First-principles data

With HSE06@PBE, we obtain for Pb2BiTaO6 (C2/m) a computed minimum vertical band gap of 3.235 eV.